| Compound | Space group | Case | Method | Remark | Result |
|---|---|---|---|---|---|
| HfZrO4 | Pc | Y–H defect pair (Y(Zr)–H(i)), polar orthorhombic phase, Hf and Zr in alternate (001) planes, charge +1, spin 1/2, about C1 symmetry, nucleus: Hf with 7 O at 2.09 to 2.26 Å, 2.1 Å from the atom with the most spin | DD-PBE0 on HSE06 geometries | a lower, rearranged state exists | atomic spin population (Voronoi partitioning) -0.009 electrons |
| Si | - | Pt–Sb defect pair (PtSi–SbSi), charge 0, spin 1/2, about Cs symmetry, nucleus: Si with 4 Si at 2.35 to 2.36 Å, 5.91 Å from the atom with the most spin, mean of 2 alike | PBEsol on HSE06 geometries | - | atomic spin population (Voronoi partitioning) 0.027 electrons |
| low quartz (SiO2) | - | Hf–N defect pair (HfSi–NO), charge +2, spin 1/2, about C1 symmetry, nucleus: Si with 4 O at 1.58 to 1.74 Å, 2.74 Å from the atom with the most spin | DD-PBE0 on HSE06 geometries | - | atomic spin population (Voronoi partitioning) 0.002 electrons |
| zircon-type ZrSiO4 | - | N–Y defect pair (NO–YZr), charge 0, spin 1, about Cs symmetry, nucleus: Y with 7 O at 2.20 to 2.38 Å and 1 N at 2.69 Å, part of the defect, 2.69 Å from the atom with the most spin | hybrid DFT (HSE06) | - | atomic spin population (Voronoi partitioning) 0.013 electrons; spin-up minus spin-down s occupation in the atom's PAW sphere -0.001 electrons; local p-channel spin population (PAW-sphere projection) 0.007 electrons; d-orbital spin population in the atom's PAW sphere 0.008 electrons; atomic f spin population ρf (PAW sphere) 0.003 electrons |
| zinc-blende SiGe | - | vanadium at an interstitial site, an ordered alloy, charge 0, spin 1/2, about C3v symmetry, nucleus: Si with 4 Ge at 2.40 Å, 8.21 Å from the atom with the most spin, mean of 6 alike | DD-PBE0 on HSE06 geometries | the ground state is unsure | atomic spin population (Voronoi partitioning) -0.002 electrons |
| monoclinic HfO2 | P21/c | In–Cu defect pair (In(Hf)–Cu(i)), charge +1, spin 1/2, about C1 symmetry, nucleus: Cu with 4 O at 1.90 to 1.93 Å, 1 In at 2.51 Å and 1 Hf at 2.58 Å, part of the defect and with the most spin | hybrid DFT (HSE06) | - | atomic spin population (Voronoi partitioning) 0.650 electrons; local p-channel spin population (PAW-sphere projection) -0.006 electrons; d-orbital spin population in the atom's PAW sphere 0.670 electrons |
| 4H-SiC | - | C–N defect pair (CSi–NC), 4H polytype, charge 0, spin 1/2, on the hexagonal site of C and the quasi-cubic site of Si, about Cs symmetry, nucleus: C with 1 C at 1.57 Å and 3 Si at 1.91 to 1.93 Å, 1.57 Å from the atom with the most spin | r2SCAN on HSE06 geometries | - | atomic spin population (Voronoi partitioning) 0.008 electrons |
| cubic In2O3 | - | Mo–O defect pair (Mo(In)–O(i)), charge 0, spin 1/2, on the In site with 6 O at a mean 2.19 Å, about C1 symmetry, nucleus: Mo with 7 O at 1.80 to 2.38 Å, part of the defect and with the most spin | DD-PBE0 on HSE06 geometries | - | atomic spin population (Voronoi partitioning) 0.828 electrons |
| HfSiO4 | I41/amd | Cu on Hf's site, charge 0, spin 3/2, about Cs symmetry, nucleus: Hf with 8 O at 2.08 to 2.27 Å, 3.85 Å from the atom with the most spin | DD-PBE0 on HSE06 geometries | a lower, rearranged state exists; the ground state is unsure | atomic spin population (Voronoi partitioning) -0.009 electrons |
| GaP | - | Hf-on-Ga substitution (HfGa), charge -1, spin 1, about C3v symmetry, nucleus: Ga with 4 P at 2.34 to 2.37 Å, 3.89 Å from the atom with the most spin, mean of 6 alike | PBEsol on HSE06 geometries | - | atomic spin population (Voronoi partitioning) 0.030 electrons |
| InP | - | S–vacancy defect pair (SP–VP), charge +1, spin 1/2, about C1 symmetry, nucleus: In with 2 P at 2.63 to 2.71 Å and 2 In at 3.22 to 3.23 Å, 3.22 Å from the atom with the most spin | hybrid DFT (HSE06) | this charge is never the stable one | atomic spin population (Voronoi partitioning) 0.155 electrons; spin-up minus spin-down s occupation in the atom's PAW sphere -0.007 electrons; local p-channel spin population (PAW-sphere projection) 0.105 electrons; d-orbital spin population in the atom's PAW sphere 0.016 electrons |
| GaN | - | Mo at an interstitial site (Mo(i)), charge +3, spin 3/2, about Cs symmetry, nucleus: Mo with 6 N at 2.04 to 2.45 Å and 5 Ga at 2.44 to 2.69 Å, part of the defect and with the most spin | hybrid DFT (HSE06) | - | atomic spin population (Voronoi partitioning) 2.120 electrons; spin-up minus spin-down s occupation in the atom's PAW sphere 0.008 electrons; local p-channel spin population (PAW-sphere projection) -0.001 electrons; d-orbital spin population in the atom's PAW sphere 1.872 electrons; atomic f spin population ρf (PAW sphere) 0.003 electrons |
| orthorhombic Si2N2O | Cmc21 | F–N defect pair (FO–NO), charge +1, spin 1/2, about Cs symmetry, nucleus: F with 2 Si at 1.78 to 1.79 Å, part of the defect, 3.04 Å from the atom with the most spin | PBEsol on HSE06 geometries | - | atomic spin population (Voronoi partitioning) -0.001 electrons |
| α-Al2O3 | R-3c | Y on Al's site next to a vacancy of O, charge +1, spin 1/2, about C1 symmetry, nucleus: Y with 9 O at 2.07 to 3.04 Å, part of the defect, 3.06 Å from the atom with the most spin | PBEsol on HSE06 geometries | - | atomic spin population (Voronoi partitioning) 0.230 electrons |
| rutile TiO2 | - | vanadium-on-Ti substitution, charge 0, spin 1/2, about C2v symmetry, nucleus: Ti with 6 O at 1.94 to 1.98 Å, 3.58 Å from the atom with the most spin, mean of 4 alike | r2SCAN on HSE06 geometries | its structure isn't quite that of the measured centre | atomic spin population (Voronoi partitioning) 0.011 electrons |
| m-ZrO2 | - | Os-on-Zr substitution (OsZr), charge +1, spin 3/2, about C1 symmetry, nucleus: Os with 6 O at 1.90 to 2.04 Å, part of the defect and with the most spin | DD-PBE0 on HSE06 geometries | - | atomic spin population (Voronoi partitioning) 2.093 electrons |
| Ge | - | In-vacancy complex (InGe–VGe), at the measured lattice, charge 0, spin 1/2, about C2h symmetry, nucleus: Ge with 4 Ge at 2.45 to 2.48 Å, 4.16 Å from the atom with the most spin, mean of 2 alike | hybrid DFT (HSE06) | probably depends on the cell's size; sensitive to the k-mesh | atomic spin population (Voronoi partitioning) 0.017 electrons; spin-up minus spin-down s occupation in the atom's PAW sphere 0.003 electrons; local p-channel spin population (PAW-sphere projection) 0.007 electrons |
| cubic Y2O3 | Ia-3 | F on O's site next to N on O's site, charge -1, spin 1/2, about C1 symmetry, nucleus: O with 4 Y at 2.21 to 2.30 Å, 4.56 Å from the atom with the most spin | r2SCAN on HSE06 geometries | this charge is never the stable one | atomic spin population (Voronoi partitioning) 0.067 electrons |
| GaAs | - | Si–vacancy defect pair (SiAs–VAs), charge -1, spin 1/2, about C1 symmetry, nucleus: Ga with 3 As at 2.51 to 2.65 Å and 1 Ga at 2.90 Å, 3.57 Å from the atom with the most spin | hybrid DFT (HSE06) | this charge is never the stable one | atomic spin population (Voronoi partitioning) 0.046 electrons; spin-up minus spin-down s occupation in the atom's PAW sphere 0.015 electrons; local p-channel spin population (PAW-sphere projection) 0.009 electrons; d-orbital spin population in the atom's PAW sphere 0.007 electrons |
| cubic C | Fd-3m | substitutional Zr impurity (ZrC), charge -1, spin 1/2, about D2d symmetry, nucleus: Zr with 12 C at 1.93 to 2.60 Å, part of the defect and with the most spin | PBEsol on HSE06 geometries | - | atomic spin population (Voronoi partitioning) 0.382 electrons |
| rutile SnO2 | P42/mnm | F on O's site next to Ga on Sn's site, charge +1, spin 1/2, about Cs symmetry, nucleus: Sn with 6 O at 2.01 to 2.20 Å, 2.2 Å from the atom with the most spin | PBEsol on HSE06 geometries | - | atomic spin population (Voronoi partitioning) -0.005 electrons |
| beta-Si3N4 | P63/m | Y on Si's site, charge -2, spin 1/2, about Cs symmetry, nucleus: Si with 4 N at 1.72 to 1.73 Å, 7.54 Å from the atom with the most spin | r2SCAN on HSE06 geometries | this charge is never the stable one | atomic spin population (Voronoi partitioning) 0.004 electrons |
| hexagonal La2O3 | P-3m1 | Hf–vacancy defect pair (HfLa–VLa), charge -3, spin 1/2, about C1 symmetry, nucleus: La with 7 O at 2.33 to 2.75 Å, 6.8 Å from the atom with the most spin | DD-PBE0 on HSE06 geometries | not fully relaxed; probably depends on the cell's size | atomic spin population (Voronoi partitioning) 0.004 electrons |